Task: estimate the RPBE//rev-vdW-DF2 result for CH on the Si-precovered (16.9 atoms nm⁻²), Si-terminated tetragonal MoSi$_2$(112) surface (1.24 nm² cell) (remark: the same calculation in rev-vdW-DF2 missed its lab check on clean surfaces; the surface itself rearranges; the layer rearranges into a lower form than its reference; the layer has a lower arrangement that the search missed).
Answer: formation energy (against CH4(g) and H2(g)) 1.29 eV and change in adsorption energy from the clean surface (positive if weaker) 0.12 eV

Q: What does r2SCAN on HSE06 geometries give for nitrogen on the gallium site in gallium(III) nitride (GaN) (charge +1, spin 1/2, about C3v symmetry, nucleus: Ga with 4 N at 1.87 to 1.96 Å, 3.51 Å from the atom with the most spin, mean of 3 alike)?
A: The quadrupole coupling eQVzz/h of ⁶⁹Ga is -19.8 MHz and the net spin on the atom (in its Voronoi cell) is 0.001 electrons.

Task: estimate the r2SCAN+rVV10//rev-vdW-DF2 result for the dissociation of adsorbed AlHF into adsorbed AlF and H on W(110) (remark: the same calculation in rev-vdW-DF2 missed its lab check).
Answer: activation barrier from the adsorbed reactant 0.05 eV

Q: What does ωB97M-V//ωB97X-D3(BJ) give for the gas-phase dissociation Cu(NMe2)⁺ → Cu⁺ + NMe2 (remark: not checked against measurements; a structure keeps a stray imaginary mode)?
A: The dissociation energy at 0 K is 2.88 eV.

Q: What does r2SCAN+rVV10 give for a parallel bilayer of boron phosphide on WS2 with its upper layer shifted 1/6 of the cell's long diagonal from AbA Ab stacking (sites lettered from the bottom, anions in capitals, strained to a common lattice, AbA Bc is at 1/3) (remark: not checked against measurements)?
A: The energy relative to AbA Bc stacking is 28.27 meV per unit cell, the interlayer spacing between the facing atomic planes is 3.580 Å and the electrostatic potential step (vacuum above minus below) is 94.8 mV.

Q: What does r2SCAN+rVV10 give for Ta_3 supported on non-terminated Si(100) with a p(2×2) buckled-dimer structure (unreacted with the surface) (remark: this method missed its lab check; an atom lies within the surface; rests on an intact structure that is metastable against reacting with the surface; the flat form isn't level)?
A: The energy of the heaped or upright form less the flat-lying form is 1.78 eV.

Task: estimate the DFT-r2SCAN result for interstitial-type H defect near the boundary of non-crystalline HfO$_2$ on non-crystalline InGaZn$_4$O$_7$ (0.7 Å into the amorphous HfO2 from interface 2, bonded to 1 O at charge +1, bonded to 1 In + 1 Zn at charge -1) (remark: one site in one model; shallow levels aren't counted).
Answer: stable charge across the gap of amorphous InGaZn4O7 1 e

Task: estimate the DFT-PBEsol result for Si_Ni–V_Ni defect complex in orthorhombic nickel monosilicide (NiSi) (space group Pnma, #62) (remark: the same calculation in r2SCAN missed its lab check on diffusion in compounds; a lower path may exist).
Answer: migration barrier (along a) 2.27 eV, activation energy of diffusion, formation plus migration (along a, stoichiometric crystal at 300 °C) 5.72 eV, migration barrier counted from the lowest metastable state on its path (along a) 2.16 eV, migration barrier (along b) 2.04 eV, activation energy of diffusion, formation plus migration (along b, stoichiometric crystal at 300 °C) 5.49 eV and migration barrier counted from the lowest metastable state on its path (along b) 1.91 eV

Task: estimate the LAK on r2SCAN geometries result for an O atom (bonded to 3 Ga; 2.99 Å from the defect) at an O vacancy holding one H (charge -1; as H on metal; the missing O was bonded to 3 Ga; nearest metals Ga at 1.5 Å, Ga at 1.7 Å, Ga at 2.2 Å, Ga at 2.9 Å and Ga at 3.4 Å) in a-Ga$_2$O$_3$ (remark: such values missed their lab check; a learned potential made the glass; metals trap two of the electrons, and in HSE06 such forms are almost never as stable as charge +1; includes a lasting rearrangement of the glass).
Answer: quadrupole coupling C_Q of ¹⁷O 3.28 MHz

Task: estimate the optB88-vdW//r2SCAN+rVV10 result for the reaction Ru(cymene)(chd) → Ru(cymene)* + chd* (Ru(cymene)(chd) = (1,3-cyclohexadiene)(p-cymene)ruthenium) on bare ruthenium(0001) (1.01 nm² cell) (remark: r2SCAN+rVV10 missed its lab check on barriers; a higher saddle may lie on the way; crowded by its periodic images; the adsorbed molecule has a nearly broken bond).
Answer: activation barrier (from the adsorbed state) 0.68 eV

Task: estimate the rev-vdW-DF2 on r2SCAN+rVV10 geometries result for the reaction Si-O + H2O → Si-OH + H-O of one molecule with one Si-O bond in HfSiO$_4$ (amorphous) (lowest found in a search over such bonds) (remark: the same calculation in r2SCAN+rVV10 missed its lab check on reaction energies; a learned potential made the glass; the search is unsure in glasses with a metal).
Answer: reaction energy (from the free gas and the empty glass, negative if favourable) -0.80 eV

Task: estimate the harmonic transition-state theory on optB88-vdW//rev-vdW-DF2 result for the dissociation of adsorbed CH$_3$C(C)O into adsorbed CH$_3$CC and O on Cu(111) (remark: the same calculation in rev-vdW-DF2 missed its lab check on barriers).
Answer: log10 of the forward rate constant in s⁻¹ (200 °C) 1.0, log10 of the forward rate constant in s⁻¹ (300 °C) 3.0, log10 of the forward rate constant in s⁻¹ (400 °C) 4.5 and log10 of the backward rate constant in s⁻¹ (300 °C, per site at unit coverages) 4.4

Task: estimate the DFT-r2SCAN result for Cl on O's site in tetragonal PbTiO3 (space group P4mm) (on the 1b site with 1 Ti neighbours at a mean 1.76 Å).
Answer: distance from the Cl atom to its nearest neighbour, Ti (charge 0) 2.39 Å and displacement of the Cl atom from the lattice site (charge 0) 0.01 Å

Q: What does ωB97M-V without VV10//ωB97X-D3(BJ) give for gaseous Te(NH2)(NEtMe) (name: amido(ethylmethylamido)tellurium) (remark: not checked against measurements)?
A: The mean static electronic polarizability is 14.4 Å³.

Q: What does DFT-r2SCAN give for an O atom (bonded to 2 In and 1 Ga; 2.30 Å from the defect) at an O vacancy (charge +2; the missing O was bonded to 2 In and 1 Ga; nearest metals In at 2.3 Å, Ga at 2.4 Å, In at 2.4 Å, In at 2.7 Å and Ga at 3.5 Å) in a-InGaZnO (In:Ga:Zn = 2:1:1) (remark: not checked against measurements; a learned potential made the glass; includes a lasting rearrangement of the glass; without the cell's charged background, about 0.2 eV higher per unit of positive charge; with the core hole its sign may differ)?
A: The initial-state O 1s binding-energy shift (relative to its element's mean in the defect-free film) is -0.11 eV and the initial-state O 1s binding-energy shift (relative to the same atom without the defect) is 0.15 eV.

Q: What does DFT-HSE06 give for substitutional N at the O site in a-InGaZnO with In:Ga:Zn = 1:3:2 (at an O site originally bonded to Ga at 1.85 Å, Ga at 1.87 Å, Ga at 1.89 Å, Fermi level at the conduction band minimum, against ½N2 and ½O2) (remark: a learned potential made the glass; not checked against measurements, and a related check on crystals missed; one site in one model)?
A: The formation energy (charge +1) is 5.81 eV and the formation energy (charge -1) is 3.04 eV.

Q: What does r2SCAN+rVV10 give for a freestanding ZrO$_2$ membrane with (101) faces and 8 cation layers, derived from the polar oIII polymorph (Pca2_1) (polar axis c, with 3 × (O added as a peroxide) on each face per 37 Å² cell) (remark: not checked against measurements; includes the effect of the field from its faces' net charge)?
A: The excess stress per face along the cell's 5.06 Å edge (positive if tensile) is -1.83 N/m, the excess stress per face perpendicular to the cell's 5.06 Å edge (positive if tensile) is 3.26 N/m and the magnitude of the shear excess stress per face along the cell's 5.06 Å edge is 0.49 N/m.

Q: What does DFT-HSE06 give for S on O's site in alpha-Al2O3 (space group R-3c) (net spin 1 μB at charge +3 and 0 μB at charge +2, in a metastable form at charge +3) (remark: one charge is never the lowest (negative U); such values missed their lab check)?
A: The emission width at 0 K (electron capture at charge +3) is 0.81 eV.

Task: estimate the transition-state theory on HSE06-D3(BJ)//r2SCAN+rVV10 result for the reaction O-H* + Si(NCO)4 → O-Si(NCO)3* + HNCO on amorphous SiO$_2$ with 4.1×10¹⁴ OH/cm² (1.45 nm² cell, gas at 10 Pa) (remark: r2SCAN+rVV10 missed its lab check on sticking probabilities; one patch of a glass that a learned potential made; the adsorbed and transition states count from slightly different forms of the surface; the slab has a lower form).
Answer: Arrhenius activation energy of the reaction from the adsorbed state (250 °C) 1.28 eV and log10 of the rate constant of the reaction from the adsorbed state in s⁻¹ (250 °C) -0.3

Task: estimate the DFT (LDA) result for orthorhombic lanthanum yttrium oxide (space group Pnma, #62).
Answer: static dielectric constant (at 0 K) 38.4

Task: estimate the DFT-PBEsol result for interstitial Ta in monoclinic HfO2 (space group P21/c) (in the lowest form on its migration path) (remark: a rival form or path lies close; not checked against measurements).
Answer: relaxation volume (charge +2, Fermi level at the valence band top) 14.5 Å³ and relaxation volume (charge +2, Fermi level at the conduction band bottom) 17.4 Å³

Task: estimate the detailed balance with unit sticking on r2SCAN+rVV10//rev-vdW-DF2 result for SiClI$_3$* on Si-terminated TiSi(210) (cell axes b < c < a) (remark: the same calculation in rev-vdW-DF2 missed its lab check on binding energies; an adsorbate has partly split; some starts fell apart, so it may be short-lived).
Answer: log10 of the desorption rate constant in s⁻¹ (200 °C) -5.5, log10 of the desorption rate constant in s⁻¹ (300 °C) -1.7 and log10 of the desorption rate constant in s⁻¹ (400 °C) 1.0

Task: estimate the DFT-HSE06 result for substitutional hafnium on the gallium site in gallium(III) arsenide (GaAs) (remark: spin-orbit coupling matters here, and is left out; less sure for a partly filled d or f shell; this method missed its lab check).
Answer: transition level above valence band (+1/0) 1.30 eV and transition level below conduction band (+1/0) 0.06 eV

Task: estimate the ωB97M-V//ωB97X-D3(BJ) result for gas-phase dissociative attachment (e + TiCl$_4$(AsH$_3$) → AsH$_3$ + TiCl$_4$⁻) (remark: not checked against measurements; far from the other functionals).
Answer: thermochemical threshold energy at 0 K -3.09 eV